With AM05, we obtain for Y3Ga (Pm-3m) a calculated bandgap of 0.0 eV.

Calculations on AlBN2 (P-4m2, tetragonal) (under 2.5 GPa) with PBEsol yield a calculated bandgap of 2.4 eV.

Calculations on Y3AuAg2 (P-3m1) with HSE06 yield a calculated bandgap of 0.0 eV.

With HSE06+D3(BJ), we obtain for Ta3S2 (I4/mmm) a calculated bandgap of 0.0 eV.

Calculations on Zn4SSe3 (Cm, monoclinic) with LDA yield a calculated bandgap of 1.2 eV.

With HSE06, we obtain for Sn2Cu2Ni3Co (Fmmm, orthorhombic) (under 6 GPa) a calculated bandgap of 0.0 eV.

Calculations on Si3As4 (P-43m, cubic) with AM05 yield a calculated bandgap of 0.4 eV.

Calculations on ZnCdMg2O4 (R-3m, rhombohedral) with HSE06 yield a calculated bandgap of 3.4 eV.

With PBEsol+DMFT, we obtain for HfNbCN (R3m) a calculated bandgap of 0.0 eV.

Calculations on Al3As2Sb (P3m1, trigonal) (biaxially strained by +1% in the (0001) plane) with RS-DDH yield a calculated bandgap of 1.2 eV.

With HSE06, we obtain for CdTi2 (C2/m, monoclinic) a calculated bandgap of 0.0 eV.

Calculations on GaMgNO (Pca21, orthorhombic) with LDA yield a calculated bandgap of 2.1 eV.